DFT results

211 MAX phase Nb2AlC, fluorine at the carbon position, 1 of 8 replaced / hybrid DFT (HSE06) / ΔE_sub 1.02 eV
tin telluride Sn5Te6 in C2/m, No. 12, indium at the tin position (site 1 of 3), 1 of 15 replaced / rev-vdW-DF2 / ΔE_sub -0.15 eV
TiAgZnIn in P4mm, Sn substituting for In, 1 in 8 / DFT (PBEsol) / ΔE_sub 0.01 eV
indium gallium aluminum phosphide In2GaAl4P7 in Imm2, No. 44, thallium at the indium position, 1 of 4 replaced / MACE-MPA-0 (machine-learned potential) / ΔE_sub 0.85 eV